Calculated properties

Formula; Symmetry; Method; Electronic permittivity; Refractive index; Birefringence; Reflectance below the gap; Electronic polarisability [Å³ per formula unit]
CoKCs₂F₆; Immm; HSE06; 2.30; 1.52; 0.009; 0.042; 13.2
inverse weberite MnFeF₅·2H₂O; -; HSE06; 2.37; 1.54; 0.042; 0.045; 10.3